DFT results

Compound; Space group; expt.; Theory; Calculated band gap E_g [eV]
ZnSiAs2; Pmc21; ZnSiAs2 (chalcopyrite, I-42d): band gap 1.74 eV (300 K); r2SCAN+rVV10; 0.51
Ba2TiTa2O12B2; R-3; -; r2SCANh; 3.35
Ti2LiO3; P4/mmm; -; r2SCAN; 0.00
KBiTi2O6; Pma2; K0.5Bi0.5TiO3 (alloy, P4mm): optical gap 3.01 eV (ceramic, direct-gap Tauc plot, UV-visible Tauc plot); HSE06; 4.07